Simulation summary

Q: What does ωB97X-D3(BJ) give for gaseous Si(NCO)4 (name: tetrakis(isocyanato)silane)?
A: The Hirshfeld partial charge on silicon is 0.62 e and the Hirshfeld charge on each isocyanato ligand is -0.15 e.

Q: What does ωB97X-D3(BJ) give for gaseous SiO2 (name: silicon dioxide)?
A: The Hirshfeld partial charge on silicon is 0.81 e and the Hirshfeld (stockholder) charge of each O atom is -0.41 e.

Q: What does ωB97X-D3(BJ) give for gaseous Si(CF3)2⁺ (doublet, rearranged, cation of: bis(trifluoromethyl)silicon)?
A: The Hirshfeld partial charge on silicon is 0.72 e and the Hirshfeld spin on Si is 0.35.

Task: estimate the ωB97X-D3(BJ) result for gaseous SiFBrI2 (name: bromofluorodiiodosilane).
Answer: Hirshfeld partial charge on silicon 0.29 e, Hirshfeld partial charge on fluorine -0.18 e, Hirshfeld partial charge on bromine -0.06 e and Hirshfeld (stockholder) charge of each I atom -0.03 e

Q: What does ωB97X-D3(BJ) give for gaseous SiCl2Br2⁺ (doublet, cation of: dibromodichlorosilane)?
A: The Hirshfeld partial charge on silicon is 0.38 e, the Hirshfeld (stockholder) charge of each Cl atom is 0.05 e, the Hirshfeld (stockholder) charge of each Br atom is 0.26 e, the Hirshfeld spin on Si is 0.01, the spin population (Hirshfeld) of each chlorine atom is 0.00 and the spin population (Hirshfeld) of each bromine atom is 0.50.

Task: estimate the ωB97X-D3(BJ) result for gaseous Si(OEt)2⁻ (doublet, anion of: diethoxosilicon) (remark: more diffuse functions might bind the anion more; the ion is at best metastable).
Answer: Hirshfeld partial charge on silicon -0.28 e, Hirshfeld charge on each ethoxo ligand -0.36 e, Hirshfeld spin on Si 0.78, lowest Hirshfeld spin population on one ethoxo ligand 0.10 and highest Hirshfeld spin population on one ethoxo ligand 0.12

Q: What does ωB97X-D3(BJ) give for gaseous SiBr2I⁺ (singlet, cation of: dibromoiodosilyl radical)?
A: The Hirshfeld partial charge on silicon is 0.43 e, the Hirshfeld (stockholder) charge of each Br atom is 0.15 e and the Hirshfeld partial charge on iodine is 0.27 e.

Q: What does ωB97X-D3(BJ) give for gaseous SiF4(NH3) (name: amminetetrafluorosilicon)?
A: The Hirshfeld partial charge on silicon is 0.55 e, the algebraically smallest Hirshfeld charge of an individual fluorine atom is -0.24 e, the most positive stockholder (Hirshfeld) charge of any F atom is -0.21 e and the sum of Hirshfeld atomic charges over the NH3 ligand is 0.32 e.